## polar orthorhombic (Pca21) ZrO2, (111) film at +3% biaxial strain
r2SCAN+rVV10 results
ECN(Zr): 6.5
mean bond distance of Zr to its bonded neighbours: 2.153 Å
ECN(O): 3.3
mean bond distance of O to its bonded neighbours: 2.154 Å